DFT results

A sheet of germanium selenide (-1.5% biaxial strain in its plane) was studied in HSE06 hybrid DFT, where its calculated band gap E$_{g}$ equals 1.01 eV.
Within DFT (PBE), SnSi3O8 in P3 (+3% biaxial strain in the (0001) plane, other dimensions held) is found to have a calculated band gap E$_{g}$ of 3.50 eV.
Within DFT (PBEsol), TaNbAsP in Imm2 (+1.5% biaxial strain in the (010) plane) is found to have a calculated band gap E$_{g}$ of 0.00 eV.
CuFeOSe in P3m1 was studied in HSE03 (remark: not the ground state), where its calculated band gap E$_{g}$ equals 0.00 eV.
rock-salt titanium carbide was studied in optB86b-vdW, where its calculated band gap E$_{g}$ equals 0.00 eV.
Li3RuC4 in Immm was studied in r2SCAN meta-GGA, where its calculated band gap E$_{g}$ equals 0.00 eV.
Li8SeS3 in Pm-3m was studied in HSE06@PBE, where its calculated band gap E$_{g}$ equals 3.99 eV.
Within HSE06@PBE, Cs3GaO3 in C2/m is found to have a calculated band gap E$_{g}$ of 4.54 eV.